{"formula": "(O2)_i in a-InZnO (In:Zn = 1:2)", "case": "mean of sites neighboring voids, εF at the CBM, chemical potential set by O2 gas", "xc": "HSE06 hybrid DFT", "remark": "a learned potential made the glass; not checked against measurements, and a related check on crystals missed; without dispersion", "ΔEf (charge 0) [eV]": 1.36, "ΔEf (charge -1) [eV]": 0.64, "ΔEf (charge -2) [eV]": 0.27}
{"formula": "reaction Ru(CH2CHCH2)2* + O* → Ru(CH2CHCH2)* + CH2CHCH2O* on the Ru(0001) surface", "xc": "harmonic transition-state theory on r²SCAN+rVV10//rev-vdW-DF2", "remark": "the same calculation in rev-vdW-DF2 missed its lab check on barriers; the path may rise further; a lower path, on which other bonds change too, may exist; the barrier may be far too high, as the path may not begin at the reactant's lowest pose; only an estimate, as no saddle converged", "200 °C forward rate constant per site at unit coverages, log10(k/s⁻¹)": -9.8, "300 °C forward rate constant per site at unit coverages, log10(k/s⁻¹)": -5.7, "400 °C forward rate constant per site at unit coverages, log10(k/s⁻¹)": -2.7, "log10 of the site-normalized backward rate constant in s⁻¹ at unit coverages, 300 °C": 3.4}
{"formula": "amorphous Si3N4 with 4.3 NH2 and 4.3 NH per nm² versus amorphous SiO2 with 4.1 OH per nm²", "case": "initial uptake of HfCl4 after the inhibitor (dimethylamino)trimethylsilane (100 Pa; a layer with a one-molecule gap in each cell wherever it stays), precursor at 10 Pa", "xc": "transition-state theory on HSE06-D3(BJ)//r²SCAN+rVV10 (no better than guessing on published processes)", "remark": "r2SCAN+rVV10 missed its lab check on sticking probabilities; first steps on ideal surfaces, not a film's selectivity; one patch of a glass that a learned potential made; the slab has a lower form; this approach missed its lab check on selectivity; uptake on Si3N4 may be too high; uptake on SiO2 may be too high", "log10 of the Si3N4/SiO2 uptake rate ratio at 150 °C": 1.0, "log10 of the Si3N4/SiO2 uptake rate ratio at 250 °C": 1.7}
{"formula": "GaN", "sg": "P6_3mc", "case": "In solute atom at an Ga lattice site near the I2 SF on (0001), charge state 0", "xc": "PBEsol on r²SCAN geometries", "remark": "not checked against measurements", "segregation energy at the site closest to the fault plane (negative = bound) [eV]": 0.007, "segregation energy at the lowest-energy site near the fault (negative = bound) [eV]": 0.000}
{"formula": "V_O defect in the interface region of HfSiO4 on Si(001)", "case": "0.4 Å into the amorphous HfSiO4 from interface 1, the upper (001) face of Si against HfSiO4, total charge +1, reaction: H in the O vacancy → the vacancy + H on a nearby anion", "xc": "HISS + transition-state theory with a kT/h prefactor", "remark": "one path at one site in one model; not checked against measurements", "log10(kf/s⁻¹) with zero-point energy correction at 125 °C": -12.7, "log10(kf/s⁻¹) with zero-point energy correction at 400 °C": -2.0}
{"formula": "fourth transition state in the aqueous cleavage of the Si-N bond of Si(NH2)2(OH)-NHSiH3 (a cluster model of silicon nitride) by HF2⁻ with NH4⁺", "case": "3 further explicit waters, etchant at 1 mol/L, its parts already together, associative path; at this point: H transfer", "xc": "ωB97M-V/SMD//B3LYP-D4", "Wiberg bond index of the Si–N bond to the leaving group": 0.52, "q_IAO(central Si) [e]": 1.84, "partial charge on the leaving nitrogen from intrinsic atomic orbital analysis [e]": -1.02}
{"formula": "free-standing 2H-WS2 monolayer with Si at the S site", "xc": "r²SCAN+rVV10", "most stable charge state for EF at midgap [e]": -1}
{"formula": "bare Cu(111)", "case": "reaction Hf(MeCp)2Me(OMe) → Hf(MeCp)2(OMe)* + Me* (Hf(MeCp)2Me(OMe) = methoxo(methyl)bis(methylcyclopentadienyl)hafnium) at a full inhibitor layer of aniline (bound by aniline → C6H6N* + ½ H2; 5.4 per nm²), less one molecule per cell,, 1.48 nm² cell, gas at 10 Pa", "xc": "transition-state theory on r²SCAN+rVV10", "remark": "not checked against measurements; a lower path may exist; a surface atom is drawn up, over an unknown barrier; from a constrained structure, not a true saddle; the product can fall back, so it assumes a further step that takes 1 s; with estimated vibrations", "log10 of the net rate per site in s⁻¹ at 150 °C, ignoring competing reactions": -32.2, "log10 of the net rate per site in s⁻¹ at 250 °C, ignoring competing reactions": -29.0, "log10 of the net rate per site in s⁻¹ at 350 °C, ignoring competing reactions": -26.8}
{"formula": "gaseous SnMe(CF3)", "case": "name: methyl(trifluoromethyl)tin", "xc": "r²SCAN-D4//ωB97X-D3(BJ)", "remark": "not checked against measurements", "vertical IE [eV]": 8.75, "adiabatic ionization energy [eV]": 8.35, "vertical first electron affinity [eV]": 1.45, "AEA [eV]": 1.59, "vertical detachment energy of the anion [eV]": 1.63}
{"formula": "amorphous InGaZnO4 quenched at 3 K/ps", "case": "O atom (bonded to 2 In and 1 Zn; 2.00 Å from the defect) at interstitial H (charge -1; as a hydroxyl; nearest metals Ga at 2.4 Å, In at 2.4 Å, Zn at 2.4 Å, In at 2.7 Å and Ga at 3.4 Å)", "xc": "LAK on r²SCAN geometries", "remark": "such values missed their lab check; a learned potential made the glass; metals trap two of the electrons, and in HSE06 such forms are almost never as stable as charge +1; includes a lasting rearrangement of the glass", "¹⁷O quadrupolar coupling constant C_Q [MHz]": 4.98}
{"formula": "w-Al0.75Sc0.25N:(Zn,O) with Zn substituting 8.33% of cations and O substituting 8.33% of anions", "case": "σ = 0, single SQS configuration, Al32Sc12Zn4N44O4", "xc": "r²SCAN+rVV10", "average effective coordination number of N": 3.8, "mean bond length around N [Å]": 1.930, "average effective coordination number of O": 3.4, "mean bond length around O [Å]": 1.964}
{"formula": "baddeleyite-type HfO2", "case": "H interstitial defect paired with an Al atom occupying a Hf lattice site, charge +1, spin 1/2, about C1 symmetry, nucleus: Hf with 7 O at 2.02 to 2.25 Å, 2.2 Å from the atom with the most spin", "xc": "r²SCAN on HSE06 geometries", "remark": "a lower, rearranged state exists", "Voronoi spin population of the atom [electrons]": -0.007}
{"formula": "antipolar Pbca Hf0.5Zr0.5O2 co-doped with 3.12% La and 3.12% Y on the cation sublattice and charge-compensated by 1.56% vacancies on the O sublattice", "case": "σ = 0, single SQS configuration, Hf15Zr15LaYO63", "xc": "r²SCAN+rVV10", "average effective coordination number of La": 6.3, "mean bond length around La [Å]": 2.402, "average effective coordination number of Hf": 6.7, "mean bond length around Hf [Å]": 2.129, "average effective coordination number of Zr": 6.7, "mean bond length around Zr [Å]": 2.149}
{"formula": "a-In–Ga–Zn–O with cation ratio In:Ga:Zn = 1:2:1", "case": "O atom (bonded to 2 Ga and 1 Zn at 1.84 to 1.94 Å) (the higher in coupling of 2 such), no defects, quench #4", "xc": "LAK on r²SCAN geometries", "remark": "such values missed their lab check; a learned potential made the glass", "¹⁷O quadrupolar coupling constant C_Q [MHz]": 5.14}
{"formula": "iodine transfer from adsorbed SiI2OCH(CH2N(CH3)2)(CH3) to the Ni-terminated δ-Ni2Si(100) surface (b < a < c cell) leaving adsorbed SiIOCH(CH2N(CH3)2)(CH3)", "xc": "r²SCAN+rVV10//rev-vdW-DF2", "remark": "the same calculation in rev-vdW-DF2 missed its lab check", "activation energy from the adsorbed reactant [eV]": 0.18}
{"formula": "the gas-phase dissociation SiHMe(OEt)⁻ → SiHMe + OEt⁻", "xc": "ωB97M-V//ωB97X-D3(BJ)", "remark": "not checked against measurements", "D(0 K) [eV]": 3.18}